DFT results

We ran r2SCAN on a (11-20) slab of SrAl2H2 (P-3m1, No. 164) (13.5 Å thick) (remark: doubtful: it includes the strain energy of another functional's geometry) and found that its surface energy σ is 1.2 J/m^2. We ran r2SCAN+D3(BJ)-ATM on the (100) surface of RuNbO4 (P-421m) (9.6 Å film) and found that its surface energy σ is 1.6 J/m^2. When the (10-10) surface of Ti6CuGa2 (P-62m) (6.3 Å film) is calculated with PBEsol, the surface energy σ is 2.2 J/m^2. When the (111) surface of La6CSb2 (Fm-3m) (5.8 Å film) is calculated with r2SCAN, the surface energy σ is 0.7 J/m^2. We ran GAM on a (001) slab of La4Zn2O (I4/mmm, No. 139) (21.8 Å thick) (remark: doubtful: it includes the strain energy of another functional's geometry) and found that its surface energy σ is 0.5 J/m^2. We ran HSE06 on a (001) slab of Cs4CaF5 (I4/m, No. 87) (9.0 Å thick) (remark: doubtful: it includes the strain energy of another functional's geometry) and found that its surface energy σ is 0.2 J/m^2. When a (100) slab of CsCuF3 (P4/mbm, No. 127) (6.4 Å thick) is calculated with LDA (remark: doubtful: it includes the strain energy of another functional's geometry), the surface energy σ is 0.5 J/m^2. We ran PBEsol on a (11-20) slab of La2RuSi (R3m, No. 160) (4.2 Å thick) and found that its surface energy σ is 1.0 J/m^2. When the (010) surface of CsSnFBr2 (P21/m) (13.1 Å film) is calculated with vdW-DF3-opt1 (remark: doubtful: it includes the strain energy of another functional's geometry), the surface energy σ is 0.3 J/m^2. When the (110) surface of Cd2OSe (Cmc21) (3.6 Å film) is calculated with HSE06 (remark: doubtful: it includes the strain energy of another functional's geometry), the surface energy σ is 0.2 J/m^2. We ran r2SCAN on a (010) slab of Ba2SrTaO6 (C2/m, No. 12) (6.0 Å thick) and found that its surface energy σ is 0.9 J/m^2. We ran HSE06 on a (001) slab of PtPS (P2_13, No. 198) (8.7 Å thick) (remark: doubtful: it includes the strain energy of another functional's geometry) and found that its surface energy σ is 0.2 J/m^2. When a (110) slab of Ta5Mo3 (P4/mmm, No. 123) (11.4 Å thick) is calculated with r2SCAN, the surface energy σ is 2.7 J/m^2. We ran HISS on the (11-20) surface of YAgAl4Ge2 (R-3m) (8.4 Å film) (remark: doubtful: it includes the strain energy of another functional's geometry) and found that its surface energy σ is 1.1 J/m^2. We ran LDA on a (110) slab of NbCu2Zn3 (P4/mmm, No. 123) (8.0 Å thick) (remark: doubtful: it includes the strain energy of another functional's geometry) and found that its surface energy σ is 2.2 J/m^2. We ran rev-vdW-DF2 on the (0001) surface of MnNi3 (P63/mmc) (8.1 Å film) (remark: doubtful: it includes the strain energy of another functional's geometry) and found that its surface energy σ is 2.3 J/m^2.